Simulation summary

| Formula | Symmetry | Functional | Plasma energy ħω_p [eV] | RMS Fermi velocity [×10⁵ m/s] | λ × ρ_0 [×10⁻¹⁶ Ω m²] | Smallest intraband plasma frequency [eV] | ω_p,max [eV] | ρλ product along the best axis [×10⁻¹⁶ Ω m²] |
|---|---|---|---|---|---|---|---|---|
| Rh2AuGe4 | R-3m, no. 166 | DFT-r2SCAN | 5.79 | 7.38 | 11.2 | 4.76 | 6.24 | 9.75 |